1. Bi5 I1 Sr8 in #82, neutral Sr-site vacancy, strontium-rich environment: DFT (r2SCAN) E_form 2.93 eV
2. Lu4Hf3O12 in P-1, neutral Lu vacancy, Lu-rich: DFT (r2SCAN) E_form 13.17 eV
3. Al1 Na1 O8 W2 in #13, neutral Al-site vacancy, aluminum-rich environment: r2SCAN+U E_form 11.95 eV
4. MgCr2S4 in C2/m, neutral Cr vacancy, Cr-rich: DFT (r2SCAN) E_form 5.27 eV
5. Sc7In3N2 in I4/mmm, neutral N vacancy, N-rich: DFT (r2SCAN) E_form 4.95 eV
6. Co5 Ga1 Y5 in #63, neutral Y-site vacancy, yttrium-rich environment: DFT (r2SCAN) E_form 2.38 eV
7. Au1 La1 O3 in #57, neutral O-site vacancy, oxygen-rich environment: DFT (r2SCAN) E_form 2.16 eV
8. monazite-type LaAsO4, neutral O-site vacancy, oxygen-rich environment: DFT (r2SCAN) E_form 2.64 eV